Computed values

NbNaCs2I6 [Fm-3m, no. 225] / r2SCAN+rVV10 / me* 6.20 m_e
ZrSc3O6 [P2_1/m, no. 11] / HSE06 / calculated electronic band gap 0.00 eV
SnZn2AuCa [I4mm, no. 107] / r²SCAN / ρλ product along the least favorable axis 13.6 ×10⁻¹⁶ Ω m²
Cu2TiZr [P4/mmm, no. 123] / r²SCAN / plasma frequency ωp 3.95 eV / rms electron group velocity at EF 4.29 ×10⁵ m/s / product of resistivity and mean free path 14.6 ×10⁻¹⁶ Ω m² / minimum plasma frequency 2.99 eV / ħω_p (max) 4.35 eV / ρλ product along the best axis 12.3 ×10⁻¹⁶ Ω m²